Computed values

With LAK ΔSCF on r2SCAN geometries, we obtain for an O atom (of a hydroxyl; neighbours Ga at 1.82 Å (which has 4 O), Ga at 1.97 Å (6 O); H at 0.979 Å; 0.98 Å from the defect) at interstitial H (charge +1; as a hydroxyl; nearest metals Ga at 2.3 Å, Ga at 2.4 Å, Ga at 2.5 Å, Ga at 2.5 Å and Ga at 3.1 Å) in amorphous Ga-Zn-O with Ga:Zn = 5:1 (remark: a learned potential made the glass; without the cell's charged background, about 0.2 eV higher per unit of positive charge) a core-level O 1s binding-energy shift (relative to its element's mean in the defect-free film) of 1.30 eV.
With PBEsol ΔSCF on r2SCAN+rVV10 geometries, we obtain for an O atom (bonded to C, and to 2 Mo of the surface) of intact adsorbed MeCHO on bare Mo(110) (coverage 0.89 per nm²) (remark: not checked against measurements) a core-level O 1s binding-energy shift (relative to O bonded to C in gaseous MeCHO, after adding the adsorbate-free surface's work function) of -2.39 eV.
With r2SCAN ΔSCF, we obtain for an O atom (neighbours Ga at 1.83 Å (which has 4 O), Ga at 1.85 Å (4 O), Ga at 1.95 Å (5 O); 2.42 Å from the defect) at an O vacancy holding one H (charge +1; as H on metal; the missing O was bonded to 2 In and 2 Ga; nearest metals In at 2.0 Å, Ga at 2.3 Å, In at 2.3 Å, Ga at 2.4 Å and In at 2.9 Å) in In-Ga-Zn oxide (amorphous, 3:2:1 metal atomic ratio) (remark: not checked against measurements; a learned potential made the glass; without the cell's charged background, about 0.2 eV higher per unit of positive charge) a core-level O 1s binding-energy shift (relative to its element's mean in the defect-free film) of 1.15 eV.
With r2SCAN ΔSCF on HSE06 geometries, we obtain for an O atom (bonded to 1 Si at 1.71 Å and 2 Hf at 2.10 to 2.12 Å; 2.1 Å from the defect's centre; 0.5 Å into the monoclinic HfO2 from the interface) at an O vacancy (charge +2; 2.6 Å into the monoclinic HfO2 from the interface) in a stack of monoclinic HfO2(001) on amorphous SiO2 (remark: atoms' shifts narrowly missed their lab check; one small model of the interface) a core-level O 1s binding-energy shift (relative to the same atom without the defect) of 1.37 eV.
Calculations on an O atom (of a hydroxyl; neighbours Ga at 1.89 Å (which has 4 O), Zn at 2.00 Å (4 O), In at 2.48 Å (6 O); H at 1.017 Å; 1.02 Å from the defect) at interstitial H (charge +1; as a hydroxyl; nearest metals Zn at 2.4 Å, In at 2.6 Å, Ga at 2.6 Å, In at 2.8 Å and In at 2.9 Å) in a-InGaZnO4 model prepared by cooling at 270 K/ps with r2SCAN ΔSCF (remark: a learned potential made the glass; without the cell's charged background, about 0.2 eV higher per unit of positive charge) yield a core-level O 1s binding-energy shift (relative to its element's mean in the defect-free film) of 1.35 eV.
Calculations on an O atom (neighbours Ga at 1.83 Å (which has 4 O), Zn at 2.05 Å (5 O), Zn at 2.06 Å (4 O), In at 2.20 Å (6 O); 3.7 Å from the defect) at an O vacancy holding one H (charge +1; as H on metal; the missing O was bonded to 2 In, 1 Ga and 1 Zn; nearest metals In at 1.8 Å, Zn at 2.2 Å, Ga at 2.2 Å, In at 2.5 Å and Zn at 3.4 Å) in In-Ga-Zn oxide (amorphous, 1:3:6 metal atomic ratio) with r2SCAN ΔSCF (remark: not checked against measurements; a learned potential made the glass; includes a lasting rearrangement of the glass; without the cell's charged background, about 0.2 eV higher per unit of positive charge) yield a core-level O 1s binding-energy shift (relative to its element's mean in the defect-free film) of 0.14 eV.
Calculations on an O atom (bonded to 2 Si at 1.59 to 1.66 Å with an angle of 150°; 3.3 Å from the defect's centre; 1.0 Å into the amorphous SiO2 from the Si/SiO2 interface at the channel's upper face) at a Si dangling bond (backed by three Si) (charge -1; 0.3 Å into the Si from the Si/SiO2 interface at the channel's upper face) in a stack of Si(001) channel with Al-doped HfO2/SiO2 as gate dielectric with PBEsol ΔSCF on HSE06 geometries (remark: atoms' shifts narrowly missed their lab check; one small model of the interface) yield a core-level O 1s binding-energy shift (relative to the mean line inside the amorphous SiO2 on the channel's upper face without the defect) of -1.09 eV, an initial-state part of the O 1s shift (relative to the mean line inside the amorphous SiO2 on the channel's upper face without the defect) of -0.36 eV and a final-state (screening) part of the O 1s shift (relative to the mean line inside the amorphous SiO2 on the channel's upper face without the defect) of -0.73 eV.
With r2SCAN ΔSCF, we obtain for Hf-site Ti in m-HfO2 (charge 0, atom: O with 3 Hf at 2.12 to 2.20 Å and 1 Ti at 2.31 Å, 2.3 Å from the defect) (remark: such values missed their lab check) a core-level O 1s binding-energy shift (relative to the same site in the perfect crystal) of -0.27 eV, a core-level O 1s binding-energy shift (relative to the mean over O's sites in the perfect crystal) of -0.03 eV, an initial-state part of the O 1s shift (relative to the same site in the perfect crystal) of -0.18 eV and a final-state (screening) part of the O 1s shift (relative to the same site in the perfect crystal) of -0.09 eV.
With r2SCAN ΔSCF on r2SCAN+rVV10 geometries, we obtain for an O atom (in a molecule with no bond to the surface; bonded to P; accepting 2 H bonds from O) of intact adsorbed BuPO3H2 on non-crystalline SiO2 carrying 4.1 OH per nm² of surface (coverage 0.69 per nm²) (remark: not checked against measurements; one small patch, and a learned potential made the glass; the surface is metastable, as it has a lower form) a core-level O 1s binding-energy shift (relative to O bonded to P in gaseous BuPO3H2) of 0.45 eV, an initial-state part of the O 1s shift (relative to O bonded to P in gaseous BuPO3H2) of 1.33 eV and a final-state (screening) part of the O 1s shift (relative to O bonded to P in gaseous BuPO3H2) of -0.88 eV.
With PBEsol ΔSCF on r2SCAN geometries, we obtain for Ga-site Ge in beta-Ga2O3 (charge +1, on the Ga site with 4 O at 1.84 to 1.87 Å, atom: O with 1 Ge at 1.78 Å and 3 Ga at 2.06 to 2.18 Å, 1.8 Å from the defect) (remark: such values missed their lab check) a core-level O 1s binding-energy shift (relative to the same site in the perfect crystal) of 0.77 eV and a core-level O 1s binding-energy shift (relative to the mean over O's sites in the perfect crystal) of 0.88 eV.
Calculations on Al-site As in alpha-Al2O3 (charge 0, atom: O with 3 Al at 1.85 to 1.98 Å and 1 As at 2.14 Å, 2.1 Å from the defect) with PBEsol ΔSCF on r2SCAN geometries (remark: such values missed their lab check) yield a core-level O 1s binding-energy shift (relative to the perfect crystal) of -0.32 eV.
With RPBE ΔSCF on r2SCAN+rVV10 geometries, we obtain for an O atom (in O2; bonded to O, and to 2 Cu of the surface) of reacted O3 (split into O2 (on Cu) and O (on Cu)) on bare Cu(111) (coverage 1.14 per nm²) (remark: not checked against measurements; other products may be lower) a core-level O 1s binding-energy shift (relative to O bonded to 2 O in gaseous O3, after adding the adsorbate-free surface's work function) of -11.91 eV.